Task: estimate the r²SCAN result for a neutral P vacancy (site 5 of 5) in Ga5AlNP5 (space group Pm) (24-atom cell) (remark: doubtful).
Answer: M_tot per cell 0.236 μB and maximum site-projected spin moment 0.025 μB

Q: What does LDA give for a titanium atom occupying a niobium lattice site (TiNb) in hexagonal Li1 Nb1 Te2 (space group P6_3/mmc) (1 in 8) (remark: doubtful)?
A: The M_tot per cell is 0.107 μB and the maximum site-projected spin moment is 0.036 μB.

Q: What does GGA-PBEsol give for a neutral francium-site vacancy (VFr) in tetragonal Cl5 Fr2 S1 Ta1 (space group I4mm) (36-atom cell)?
A: The M_tot per cell is 0.990 μB and the maximum site-projected spin moment is 0.107 μB.

Q: What does r²SCAN give for F substituting for O (site 4 of 12) in BaPdI4O12 (space group P1) (8.33% F)?
A: The M_tot per cell is 1 μB.

Task: estimate the LDA+U result for an oxygen atom occupying a fluorine lattice site (OF) in trigonal Cu1 F6 Li1 Sr1 (space group P312) (1 in 18).
Answer: M_tot per cell 7 μB and maximum site-projected spin moment 1.254 μB

Q: What does GGA-PBEsol give for a phosphorus atom occupying a nitrogen lattice site (PN) in triclinic C4 Co1 Hg1 N4 Se4 (space group P1) (1 in 8) (remark: doubtful: the cell isn't fully relaxed)?
A: The M_tot per cell is 6 μB and the maximum site-projected spin moment is 2.246 μB.

Task: estimate the r2SCAN+D3(BJ) result for Mg substituting for Bi (site 2 of 2) in SrBi2O4 (space group C2/m) (1 in 8).
Answer: M_tot per cell 1 μB and maximum site-projected spin moment 0.787 μB

Task: estimate the v2-sregTM result for P substituting for N in Ba3NiN2O (space group P4/mmm) (1 in 8).
Answer: M_tot per cell 7.954 μB and maximum site-projected spin moment 0.999 μB

Q: What does GGA-PBEsol give for a cadmium atom occupying a copper lattice site (CdCu) in rhombohedral Cu1 F6 Y1 (space group R-3) (1 in 4) (remark: doubtful: the moment doesn't fit the electron count, so bands are partly filled on this k-mesh)?
A: The M_tot per cell is 6.573 μB and the maximum site-projected spin moment is 1.113 μB.

Q: What does r²SCAN give for a neutral sodium-site vacancy (VNa) in orthorhombic Br4 Hg1 Na2 (space group Cmmm) (28-atom cell)?
A: The M_tot per cell is 1 μB and the maximum site-projected spin moment is 0.093 μB.

Task: estimate the PBEsol+SOC result for a phosphorus atom occupying a selenium lattice site (PSe) in tetragonal Al2 Mg1 Se4 (space group I-42m) (1 in 20).
Answer: M_tot per cell 0.996 μB, maximum site-projected spin moment 0.312 μB and largest orbital moment magnitude on any atom 0.002 μB

Task: estimate the r2SCAN-L result for a hydrogen atom occupying an oxygen lattice site (HO) (next to 3 Nb) in B-niobium(V) oxide (1 in 20).
Answer: M_tot per cell 1 μB and maximum site-projected spin moment 0.559 μB

Task: estimate the r²SCAN result for Pb substituting for Li in LiCl (space group F-43m) (1 in 27).
Answer: M_tot per cell 1 μB and maximum site-projected spin moment 0.328 μB

Q: What does GGA-PBEsol give for Se substituting for Cl in Na2CoF2Cl2 (space group C2/m) (1 in 8) (remark: doubtful: the moment doesn't fit the electron count, so bands are partly filled on this k-mesh)?
A: The M_tot per cell is 12.34 μB and the maximum site-projected spin moment is 2.576 μB.

Task: estimate the r2SCAN+D3(BJ)-ATM result for a carbon atom occupying a nitrogen lattice site (CN) in monoclinic N1 O3 Sc3 (space group P2_1/m) (1 in 4).
Answer: M_tot per cell 1 μB and maximum site-projected spin moment 0.509 μB

Q: What does rVV10 give for a cobalt atom occupying a tin lattice site (CoSn) (6-fold site) in monoclinic Sn3O4 (tritin tetroxide) (space group P2_1/c) (1 in 12)?
A: The M_tot per cell is 1 μB and the maximum site-projected spin moment is 0.764 μB.